First-principles data

formula  symmetry  system  functional  Seebeck coefficient at 300 K (doping 1e+18 per cm³) [μV/K]  Seebeck coefficient at 300 K (doping 1e+19 per cm³) [μV/K]  Seebeck coefficient at 300 K (doping 1e+20 per cm³) [μV/K]  Seebeck coefficient at 300 K (doping 1e+21 per cm³) [μV/K]
Hf2Pt2GaSb  I-42d  holes  HSE06 + SOC  527  331  150  41